Simulation summary

formula  symmetry  system  theory  remark  result
AlN(0001) slab with a mixed top termination of 75% Al–NH2 and 25% Al–NH3  -  B atom (bonded to 3 Cl, and to N of the surface) of intact adsorbed BCl3, adsorbed at a surface density of 1.00 × 10¹⁴ per cm²  r2SCAN ΔSCF on r2SCAN+rVV10 geometries  not checked against measurements; the slab has an unscreened polarization field  core-level B 1s binding-energy shift (relative to B bonded to 3 Cl in gaseous BCl3) -3.45 eV; initial-state part of the B 1s shift (relative to B bonded to 3 Cl in gaseous BCl3) -1.99 eV; final-state (screening) part of the B 1s shift (relative to B bonded to 3 Cl in gaseous BCl3) -1.46 eV
diamond cubic silicon  Fd-3m  interstitial Ni atom complexed with substitutional B, charge -1, atom: B with 1 Ni at 2.02 Å and 4 Si at 2.03 to 2.14 Å, part of the defect  r2SCAN ΔSCF  such values missed their lab check, which had only other elements; one k-point can split like atoms by about 0.3 eV  core-level B 1s binding-energy shift (relative to B on Si's site at charge -1) 0.26 eV; initial-state part of the B 1s shift (relative to B on Si's site at charge -1) 0.29 eV; final-state (screening) part of the B 1s shift (relative to B on Si's site at charge -1) -0.03 eV
bare β-Si3N4(0001)  -  B atom (bonded to 3 Cl, and to N of the surface) of intact adsorbed BCl3, coverage 0.67 per nm²  r2SCAN ΔSCF on r2SCAN+rVV10 geometries  not checked against measurements; the surface is metastable, as it has a lower form; at best metastable, as a reacted form is lower; less sure, as electrons probably drifted into a level that the hole pulls down  core-level B 1s binding-energy shift (relative to B bonded to 3 Cl in gaseous BCl3) -0.34 eV; final-state (screening) part of the B 1s shift (relative to B bonded to 3 Cl in gaseous BCl3) -1.68 eV
cubic BAs  F-43m  vacancy of B, charge -3, atom: B with 4 As at 2.05 to 2.08 Å, 3.4 Å from the defect  PBEsol ΔSCF on r2SCAN geometries  such values missed their lab check, which had only other elements  core-level B 1s binding-energy shift (relative to the perfect crystal) -1.27 eV